Simulation summary

Compound  Space group  Case  Theory  Remark  Result
Cs₂PdH₆  Fm3̄m  -  HSE06  -  bulk modulus 12 GPa
Au₃Pt₄Si  P4/mmm  under 9 GPa  HLE17  -  calculated band-gap energy 0.00 eV
La₄MnPdN₄  Cmmm  -  r2SCAN  -  average DOS within approximately ±0.2 eV of the Fermi level 0.197 states/eV per atom; electron spin polarization in an energy window around EF -17.44 %
KNaSr₂Cl₆  R3  -  r2SCAN  -  effective mass of electrons 0.45 m_e
AuZnInSe₃  Cm  -  MACE-MPA-0+D3(BJ) (machine-learned potential)  -  volume per atom 25.8 Å^3/atom
Cr₂TaNbC₄  P2/m  -  PBEsol+SOC  -  net magnetization 0.44 μB/atom
Mn₃GeSn₂  P6/mmm  ferromagnetic  r2SCAN  -  volume per atom 18.1 Å^3/atom
Ca₃MnN₃  Cmcm  -  AM05  not the ground state  calculated band-gap energy 0.00 eV
Mn₃GeN₂  P6₃/mmc  -  SOGGA11  -  volume per atom 10.2 Å^3/atom
Pb₂NaCuS₂F₂  P4̄m2  -  r2SCAN  -  formation enthalpy -1.33 eV per atom
Ti₂Co₃NiSiGe₃  P1  +2% uniaxial strain parallel to [100]  HSE06  -  calculated band-gap energy 0.00 eV
Mn₅Pd  P6̄2m  -  RPA@r2SCAN  -  formation enthalpy 0.03 eV per atom